DFT results

Compound & System & Functional & Remark & ¹⁷O quadrupole coupling constant (C_Q) [MHz] \\
\hline
amorphous-phase InGaZnO4 & O atom (bonded to 2 In, 1 Ga and 1 Zn; 2.81 Å from the defect) at interstitial H (charge +1; as a hydroxyl; nearest metals Ga at 2.5 Å, In at 2.7 Å, In at 2.8 Å, Ga at 3.1 Å and In at 3.1 Å) & HSE06 on r2SCAN geometries & such values missed their lab check; a learned potential made the glass & 2.39 \\